Calculated properties

With r2SCAN ΔSCF on r2SCAN+rVV10 geometries, we obtain for a surface Hf atom (bonded to 6 O; 0.7 Å below the adsorbate-free surface's top heavy atom) beside intact adsorbed Mo(CO)6 on clean monoclinic HfO2(001) slab (θ = 0.95 nm⁻²) (remark: its lab check passed, but had no case like this; the surface is metastable, as it has a lower form; a bond of the surface opens; less sure for a transition metal in a compound) a core-level Hf 4f7/2 binding-energy shift (relative to the substrate's own line) of -0.47 eV, an initial-state part of the Hf 4f7/2 shift (relative to the substrate's own line) of -0.58 eV and a final-state (screening) part of the Hf 4f7/2 shift (relative to the substrate's own line) of 0.11 eV.